reaction Rh(C2H4)2(acac)* → Rh(C2H4)2* + acac* on Rh(111) precovered with 1.3 acac per nm², 1.57 nm² cell, acac: acetylacetonate by harmonic transition-state theory on optB88-vdW//rev-vdW-DF2 (remark: the same calculation in rev-vdW-DF2 missed its lab check on clean surfaces' barriers; may be too fast, as any rise to the separated fragments isn't counted) => log10(k1/s⁻¹), forward step, T = 200 °C 7.5, log10(k1/s⁻¹), forward step, T = 300 °C 8.5, log10(k1/s⁻¹), forward step, T = 400 °C 9.2
Q³ α-cristobalite SiO2(101) surface (4.9 SiOH nm⁻²), band of the rock of CH3 bonded to Si (mixed with the antisymmetric Si-C stretch of CH3 bonded to Si; the 2nd highest in wavenumber of 3 such; 2 modes per cell) at the reacting site before the step O-SiMe3* + AlMe3 → O-AlMe2* + SiMe4 (earlier: SiMe3(NMe2) binds at O-H and loses NMe2 as HNMe2), slab model with a cell area of 1.6 nm² by r2SCAN+rVV10 (remark: such values missed their lab check in r2SCAN+rVV10) => intensity-weighted band centre (harmonic) 763 cm^-1, harmonic wavenumber with deuterium substituted for hydrogen 622 cm^-1
In at the Σ7 (321)[-111] symmetric tilt grain boundary in bcc Mo, one impurity atom per 0.93 nm² by DFT (r2SCAN) (remark: only its sign was checked against measurements) => Rice-Wang change in cleavage work per impurity atom (negative when embrittling), impurity at its minimum-energy site on either cleaved surface -1.57 eV, ΔW_sep (solute at its lowest-energy fracture-surface site) -0.27 J m-2
the reaction AlH(CH3)2* → AlH(CH3)* + CH3* on Al-terminated RuAl(100) precovered with 5.6 Cl per nm², 1.07 nm² cell by r2SCAN+rVV10//rev-vdW-DF2 (remark: the same calculation in rev-vdW-DF2 missed its lab check on clean surfaces' barriers; the barrier may be too high, as the path starts above the reactants' lowest state; the search may have missed a lower arrangement of the layer; no saddle was found on the path) => energy barrier of the proposed pathway from the adsorbed reactant 0.96 eV, ΔE from the separately adsorbed products to the top of the proposed path 0.71 eV, peak energy of the proposed reaction pathway with respect to the gaseous reactant -1.80 eV, coverage-induced shift of the proposed path's energy maximum (vs. clean surface, gas-phase reference) -0.37 eV
InMe3 adsorbed on hydroxylated monoclinic ZrO2(001), with 7.5 bridging OH per nm², 0.93 intact molecules per nm² by r2SCAN+rVV10 => deformation energy of the substrate 0.19 eV, adsorbate preparation energy 0.16 eV, adsorbate-slab interaction energy, excluding deformation energies -1.53 eV, dispersion component of the adsorption energy from the nonlocal correlation functional -0.44 eV
dangling bond of N3≡Ga• type near the Al0.25Ga0.75N(0001)/Al2O3 interface, 0.9 Å into the Al0.25Ga0.75N from interface 1, the Ga face, (0001), of Al0.25Ga0.75N against Al2O3, total charge 0, reaction: among the atoms of Ga-F + H2O, a step that breaks Ga-F, O-Al, Al-F and O-H and forms O-H, Al-O and Al-F by HISS (remark: one path at one site in one model; a more direct path may be much lower; not checked against measurements) => TS energy vs. isolated neutral passivated site + H2O(g) 1.48 eV
pristine Al(111), surface Al atom (bonded to 5 Al, and to O and C of the adsorbate; 0.4 Å above the adsorbate-free surface's top heavy atom) beside reacted Mo(CO)6 (split into C6MoO5 (on Al) and O (on Al)), coverage 0.91 × 10¹⁴ cm⁻² by RPBE ΔSCF on r2SCAN+rVV10 geometries (remark: its lab check passed, but had no case like this; other products may be lower) => Al 2p3/2 BE (vs. EF, one-point calibration to experiment) 72.89 eV, ΔBE(Al 2p3/2) vs. the substrate peak 0.25 eV
cubic BN (F-43m), Cr at the B position, charge +1, spin 1, about Td symmetry, nucleus: Cr with 4 N at 1.77 Å, part of the defect and with the most spin by PBEsol on HSE06 geometries (remark: transition-metal guests' couplings missed their lab check; the orbital term is left out, and may be large) => isotropic component of the chromium-53 hyperfine tensor 16.5 MHz, anisotropic hyperfine constant b of ⁵³Cr (A∥ = a + 2b) 0.00 MHz
amorphous In-Ga-Zn oxide (In:Ga:Zn = 5:1:6), Ga atom (neighbours O at 1.84, 2.01, 2.04 and 2.07 Å; H at 1.68 Å; nearest metal Zn at 2.80 Å; 1.68 Å from the defect) at an O vacancy holding two H (charge +2; as one H on metal and a hydroxyl; the missing O was bonded to 2 In and 1 Ga; nearest metals Ga at 1.8 Å, In at 2.3 Å, In at 2.4 Å, Zn at 3.4 Å and Zn at 3.7 Å) by LAK ΔSCF on r2SCAN geometries (remark: not checked against measurements; a learned potential made the glass; without the cell's charged background, about 0.2 eV higher per unit of positive charge) => gallium 2p core-level binding energy minus its mean value in the film without defects 0.25 eV
zincblende GaAs, H interstitial defect neighboring S at the As position, charge +1, spin 1/2, about C3v symmetry, nucleus: As with 4 Ga at 2.42 to 2.45 Å, 4.57 Å from the atom with the most spin, mean of 3 alike by PBEsol on HSE06 geometries (remark: this charge is never the stable one; the isotropic part lacks core polarization; in a test radical the isotropic part was over 25% off the all-electron value) => ⁷⁵As isotropic hyperfine coupling constant a_iso 18.9 MHz, ⁷⁵As anisotropic hyperfine constant b (A∥ = a + 2b) 14.3 MHz
amorphous InGaZnO_x (In/Ga/Zn molar ratio 1/1/4), O atom (bonded to 2 In and 2 Zn; 2.65 Å from the defect) at an O vacancy with one H 3.6 Å away (charge -1; as H on metal; the missing O was bonded to 2 In and 2 Zn; the metals nearest to the vacant site are In at 1.8 Å, In at 2.1 Å, Zn at 2.3 Å, Zn at 2.4 Å and In at 3.5 Å) by DFT (r2SCAN) (remark: not checked against measurements; a learned potential made the glass; it may ionize in a larger cell; metals trap two of the electrons, and in HSE06 such forms are almost never as stable as charge +1; without the cell's charged background, about 0.2 eV higher per unit of positive charge; with the core hole its sign may differ) => initial-state O 1s core-level binding energy shift relative to the O average in the defect-free film -0.42 eV, O 1s binding energy shift in the initial-state approximation, relative to the same atom without the defect -0.41 eV
diamond cubic Si (Fd-3m), C interstitial defect neighboring Pt at a substitutional site, μ_tot(q = 0) = 0 μB, μ_tot(q = -1) = 1 μB, q = 0 in a metastable atomic configuration by DFT (r2SCAN) (remark: the same atoms are lower as another defect; a lower electronic state was found; the carrier changes its orbital on the way; other motions may carry the capture; such barriers missed their lab check, and real ones can be far lower) => Marcus hole-capture barrier, q = -1 0.01 eV
gaseous Zr(OMe)4(PH3), name: tetramethoxo(phosphine)zirconium by ωB97M-V//ωB97X-D3(BJ) => O 2p character of the vertically ionized orbital 59 %, P 3p character of the vertically ionized orbital 18 %, H 1s character of the vertically ionized orbital 12 %, P 3s character of the vertically ionized orbital 5 %, √⟨r²⟩ of the orbital emptied upon vertical ionization 2.5 Å
cubic zinc-blende ZnO with Si substituted on 2.08% of the cation sites and 2.08% of the cation sites left vacant for charge compensation, fully relaxed, single Zn46SiO48 SQS by DFT (LDA) (remark: not checked against measurements) => a-axis lattice constant 4.484 Å
gas-phase reaction MoO2F2 + HN(CH3)2 → MoO2(N(CH3)2)F + HF by CCSD(T)//ωB97X-D3(BJ) (remark: the same calculation in ωB97M-V missed its lab check on activation energies; its basis overbinds saddles with such heavy atoms, so the barrier is probably too low) => H(TS) − H(separated reactants) at 298 K on the singlet (S = 0) surface 12.0 kJ mol⁻¹
strontium and hafnium co-doped zinc blende AlN, 12.5 at.% Sr and 12.5 at.% Hf on the cation sublattice, fully relaxed, single Al36Sr6Hf6N48 SQS by DFT-PBEsol (remark: not checked against measurements) => total energy relative to the wurtzite structure 68.9 meV per formula unit
monoclinic HfO2 (P21/c), C on O's site next to Nb on Hf's site, charge 0, spin 1/2, on the O site with 4 Hf at a mean 2.20 Å, about C1 symmetry, nucleus: C with 1 Nb at 2.00 Å and 3 Hf at 2.26 to 2.37 Å, part of the defect and with the most spin by r2SCAN on HSE06 geometries (remark: this charge is never the stable one; in a test radical the isotropic part was over 25% off the all-electron value) => isotropic ¹³C hyperfine coupling constant 81.2 MHz, dipolar ¹³C hyperfine coupling constant T (A∥ = a_iso + 2T) 58.3 MHz
hexagonal GaN, F interstitial defect neighboring Ca at the Ga position, charge -1, spin 1/2, about C1 symmetry, nucleus: N with 4 Ga at 1.94 to 1.96 Å, 2.72 Å from the atom with the most spin by DD-PBE0 on HSE06 geometries => isotropic part of the nitrogen-14 hyperfine tensor 12.5 MHz, ¹⁴N dipolar HFCC A_dip (A∥ = A_iso + 2A_dip) 5.46 MHz, ∫(ρ↑ − ρ↓) dV over the atom's Voronoi cell 0.101 electrons
low-density amorphous structure of InGaZnO4 at 4.75 grams per cubic centimetre, O atom (neighbours Ga at 1.84 Å (which has 4 O), Zn at 1.94 Å (4 O), In at 2.12 Å (5 O)), melt-quench model no. 8, without defects, 1 eV smearing, energy calibration from the experimental ZnO peak position by r2SCAN with half a core hole (remark: such values missed their lab check; a learned potential made the glass) => O K-edge absorption onset at a cross section of 0.25 Mb 531.91 eV, centre of gravity of the oxygen K-edge X-ray absorption spectrum over 528–548 eV 538.93 eV, position of the 1st of 2 absorption peaks at the O K edge 533.4 eV, O K-edge NEXAFS peak energy (2nd peak out of 2) 538.1 eV
gaseous MoO2Cl(OMe), name: chloro(methoxo)dioxomolybdenum by G0W0@ωB97X-D3(BJ)//ωB97X-D3(BJ) (remark: not checked against measurements) => BE of occupied level 1 (levels counted from the highest, degeneracies grouped) 11.7 eV, BE of occupied level 2 (levels counted from the highest, degeneracies grouped) 12.1 eV, BE of occupied level 3 (levels counted from the highest, degeneracies grouped) 13.0 eV, BE of occupied level 4 (levels counted from the highest, degeneracies grouped) 13.8 eV, BE of occupied level 5 (levels counted from the highest, degeneracies grouped) 14.1 eV, BE of occupied level 6 (levels counted from the highest, degeneracies grouped) 14.4 eV
short-circuited W(110)/Hf0.5Zr0.5O2(001)/W(110) capacitor with a polar Pca2_1 film, film of 8 cation layers, cation-ordered alloy, lattice-matched bcc W, sharp interfaces and one domain, cubic fluorite as the P = 0 reference, first metal plane of the top electrode made of Nb, P up, toward the top interface by r2SCAN+rVV10 (remark: not checked against measurements) => out-of-plane polarization change ΔPz from cubic fluorite to the film-center structure at zero field 51.5 μC cm⁻², D-field in the middle of the film 50.8 μC cm⁻², out-of-plane strain at the film center relative to bulk with the same in-plane lattice parameters -0.1 %, average out-of-plane polar displacement of cations relative to anions in the bulk 0.29 Å
Ga-Zn-O in the amorphous phase (Ga:Zn at. ratio 1:2), O atom (neighbours Ga at 1.87 Å (which has 4 O), Zn at 1.90 Å (4 O), Zn at 2.03 Å (4 O); 3.64 Å from the defect) at an O vacancy (charge 0; the missing O was bonded to 1 Ga and 2 Zn; nearest metals Zn at 1.3 Å, Ga at 1.6 Å, Zn at 2.2 Å, Zn at 3.4 Å and Ga at 3.4 Å) by r2SCAN with a full core hole (remark: such values missed their lab check; a learned potential made the glass) => O K-edge absorption onset shift relative to the same atom without the defect -0.36 eV, O K-edge XAS spectral centroid relative to that of the same atom in the absence of the defect 0.20 eV
bilayer of BiTeCl (Te-Bi-Cl from the bottom) in AbC AbC stacking, stacking notation starts at the bottom, capitals mark anions by r2SCAN+rVV10 => vdW gap d_vdW (atomic plane to atomic plane) 3.040 Å, interlayer C-mode frequency (rigid-layer approximation) 13.4 cm^-1, LB mode frequency (rigid-layer approximation) 22.2 cm^-1
bare NiSi(010), in the setting Pnma, whose b is the shortest axis, intact adsorbed BH3, coverage 0.89 per nm² by r2SCAN on r2SCAN+rVV10 geometries (remark: the thin slab distorts; the surface is metastable, as it has a lower form) => Φ_(surface+adsorbate) 4.73 eV